yttrium hexaboride (110) [Pm-3m] on lanthanum oxysulfide (01-11) [P-3m1] by r2SCAN+rVV10 (remark: this method failed a lab check: work of separation) => work of separation 1.46 J/m²